Formula & Symmetry & System & Functional & Result \\
\hline
CoPtPdNi5 & P4/mmm, tetragonal & -1% strain applied along the [110] axis & EAM (force field) & energy relative to the unstrained structure 0.582 meV atom⁻¹; uniaxial stress σ (positive in tension) -1.607 GPa \\
BaV2O5 & C2/m & - & PBEsol & net spin moment 0.2 Bohr magnetons per atom \\